Calculations on the (110) surface of cubic IrIn2 (No. 225) (8.9 Å thick film) with r²SCAN yield a mean distance to the nearest neighbour of 2.697 Å, a distance between the film's outermost nuclei of 6.754 Å and a shortest distance between two atoms of 2.676 Å.
With r²SCAN, we obtain for the (11-20) surface of trigonal VWAl (No. 156) (6.5 Å thick film) a mean distance to the nearest neighbour of 2.564 Å, a distance between the film's outermost nuclei of 4.397 Å and a shortest distance between two atoms of 2.493 Å.
Calculations on the (001) surface of monoclinic ScNb2O6 (No. 14) (8.5 Å thick film) with r²SCAN yield a mean distance to the nearest neighbour of 1.926 Å, a distance between the film's outermost nuclei of 8.060 Å and a shortest distance between two atoms of 1.809 Å.
With GGA-PBEsol, we obtain for the (110) surface of CoPt2Ni4 (C2/m) (10.0 Å film) a mean distance to the nearest neighbour of 2.419 Å, a distance between the film's outermost nuclei of 9.057 Å and a shortest distance between two atoms of 2.326 Å.
With r²SCAN, we obtain for the (10-10) surface of hexagonal Sc3NiAl3Si2 (No. 189) (5.7 Å thick film) a mean distance to the nearest neighbour of 2.583 Å, a distance between the film's outermost nuclei of 4.468 Å and a shortest distance between two atoms of 2.525 Å.
With r²SCAN, we obtain for the (11-20) surface of trigonal GaAlAs2 (No. 164) (11.2 Å thick film) a mean distance to the nearest neighbour of 2.586 Å, a distance between the film's outermost nuclei of 11.76 Å and a shortest distance between two atoms of 2.578 Å.
With GGA-PBEsol, we obtain for the (110) surface of tetragonal Ta5Mn4Fe (No. 123) (8.6 Å thick film) a mean distance to the nearest neighbour of 2.540 Å, a distance between the film's outermost nuclei of 6.467 Å and a shortest distance between two atoms of 2.436 Å.
With GGA-PBEsol, we obtain for a (110) film of Sr2MgAu (about 8 Å thick (on the ordered crystal's own axes), with Pt for the outermost Au) a mean distance to the nearest neighbour of 3.188 Å, a height between the outermost atoms of 5.459 Å and a distance from a replaced site to the nearest atom of the rest of the film of 2.966 Å.
Calculations on the (101) surface of BaBe2N2 (I4/mcm) (4.7 Å film) with HSE yield a mean distance to the nearest neighbour of 1.705 Å, a distance between the film's outermost nuclei of 3.157 Å and a shortest distance between two atoms of 1.480 Å.
Calculations on the (110) surface of tetragonal Ca3Mg2Ag (No. 123) (7.9 Å thick film) with r²SCAN yield a mean distance to the nearest neighbour of 3.213 Å, a distance between the film's outermost nuclei of 5.571 Å and a shortest distance between two atoms of 3.043 Å.
Calculations on the (10-10) surface of trigonal Ni3Au2CuSn6 (No. 162) (12.2 Å thick film) with r²SCAN yield a mean distance to the nearest neighbour of 2.584 Å, a distance between the film's outermost nuclei of 10.15 Å and a shortest distance between two atoms of 2.533 Å.
With r²SCAN, we obtain for the (101) surface of Ti2Ge (I4/mcm) (3.9 Å film) a mean distance to the nearest neighbour of 2.622 Å, a distance between the film's outermost nuclei of 2.442 Å and a shortest distance between two atoms of 2.608 Å.
With r²SCAN, we obtain for the (110) surface of cubic MgNbCo2 (No. 225) (8.4 Å thick film) a mean distance to the nearest neighbour of 2.511 Å, a distance between the film's outermost nuclei of 6.884 Å and a shortest distance between two atoms of 2.449 Å.
With HSE, we obtain for the (100) surface of orthorhombic LuBiO3 (No. 62) (9.1 Å thick film) a mean distance to the nearest neighbour of 2.145 Å, a distance between the film's outermost nuclei of 7.922 Å and a shortest distance between two atoms of 2.106 Å.
With r²SCAN, we obtain for the (100) surface of Ta5Mo (C2/m) (9.8 Å film) a mean distance to the nearest neighbour of 2.729 Å, a distance between the film's outermost nuclei of 7.830 Å and a shortest distance between two atoms of 2.677 Å.
With r2SCAN+rVV10, we obtain for an isolated sheet of monoclinic W2SnS5Te (No. 8) (number of layers: 1) a mean distance to the nearest neighbour of 2.467 Å, a height between the outermost atoms of 3.503 Å, a lattice constant a of 3.347 Å and a lattice constant b of 18.05 Å.
With r²SCAN, we obtain for the (110) surface of cubic HfRhCuZn (No. 216) (8.7 Å thick film) a mean distance to the nearest neighbour of 2.510 Å, a distance between the film's outermost nuclei of 7.389 Å and a shortest distance between two atoms of 2.403 Å.
Calculations on a (001) film of Ti2Co (about 10 Å thick ({100} on the underlying cubic axes), with V for the outermost Ti) with GGA-PBEsol yield a mean distance to the nearest neighbour of 2.503 Å, a height between the outermost atoms of 7.498 Å and a distance from a replaced site to the nearest atom of the rest of the film of 2.452 Å.
Calculations on the (10-10) surface of trigonal MgRh3In2 (No. 164) (15.5 Å thick film) with r²SCAN yield a mean distance to the nearest neighbour of 2.693 Å, a distance between the film's outermost nuclei of 14.25 Å and a shortest distance between two atoms of 2.604 Å.
Calculations on the (10-10) surface of hexagonal Sc3RhNi2Sn3 (No. 189) (18.8 Å thick film) with r²SCAN yield a mean distance to the nearest neighbour of 2.677 Å, a distance between the film's outermost nuclei of 17.23 Å and a shortest distance between two atoms of 2.569 Å.
With HSE, we obtain for the (010) surface of Cd5STe4 (Cm) (6.8 Å film) a mean distance to the nearest neighbour of 2.678 Å, a distance between the film's outermost nuclei of 5.024 Å and a shortest distance between two atoms of 2.476 Å.
With r2SCAN+D3(BJ), we obtain for an isolated sheet of tetragonal Ta3Te2 (No. 139) (2-layer-thick film) a mean distance to the nearest neighbour of 2.877 Å, a height between the outermost atoms of 15.21 Å and a mean spacing of the layers of 9.185 Å.
Calculations on the (100) surface of tetragonal TbIr2Ge2 (No. 129) (8.3 Å thick film) with GGA-PBEsol yield a mean distance to the nearest neighbour of 2.545 Å, a distance between the film's outermost nuclei of 6.683 Å and a shortest distance between two atoms of 2.418 Å.
With GGA-PBEsol, we obtain for a (001) thin film of ScGaAl (thickness t ≈ 8 Å (ordered-cell indices), Cd substitution at the outermost Ga sites) a mean distance to the nearest neighbour of 2.684 Å, a height between the outermost atoms of 7.013 Å and a distance from a replaced site to the nearest atom of the rest of the film of 2.760 Å.
With r²SCAN, we obtain for the (001) surface of monoclinic KInGe2O6 (No. 15) (10.9 Å thick film) a mean distance to the nearest neighbour of 1.871 Å, a distance between the film's outermost nuclei of 9.415 Å and a shortest distance between two atoms of 1.729 Å.
With HSE, we obtain for the (010) surface of orthorhombic Ag2GeTe3 (No. 36) (7.6 Å thick film) a mean distance to the nearest neighbour of 2.607 Å, a distance between the film's outermost nuclei of 5.093 Å and a shortest distance between two atoms of 2.463 Å.
Calculations on the (11-20) surface of CaMg2S3 (P-3m1) (9.4 Å film) with HSE yield a mean distance to the nearest neighbour of 2.555 Å, a distance between the film's outermost nuclei of 7.781 Å and a shortest distance between two atoms of 2.444 Å.
With GGA-PBEsol, we obtain for the (100) surface of tetragonal Pr2CuO4 (No. 139) (3.9 Å thick film) a mean distance to the nearest neighbour of 2.097 Å, a distance between the film's outermost nuclei of 2.179 Å and a shortest distance between two atoms of 1.958 Å.
With HSE, we obtain for the (110) surface of monoclinic CuBi3O6 (No. 10) (6.3 Å thick film) a mean distance to the nearest neighbour of 1.993 Å, a distance between the film's outermost nuclei of 4.487 Å and a shortest distance between two atoms of 1.791 Å.
Calculations on the (10-10) surface of hexagonal Au2Cu (No. 189) (13.0 Å thick film) with r²SCAN yield a mean distance to the nearest neighbour of 2.660 Å, a distance between the film's outermost nuclei of 11.18 Å and a shortest distance between two atoms of 2.615 Å.
With r²SCAN, we obtain for the (100) surface of tetragonal V8Au (No. 139) (13.3 Å thick film) a mean distance to the nearest neighbour of 2.494 Å, a distance between the film's outermost nuclei of 11.94 Å and a shortest distance between two atoms of 2.346 Å.
Calculations on the (101) surface of tetragonal Rb2TcCl2Br4 (No. 139) (11.7 Å thick film) with r²SCAN yield a mean distance to the nearest neighbour of 2.668 Å, a distance between the film's outermost nuclei of 8.921 Å and a shortest distance between two atoms of 2.345 Å.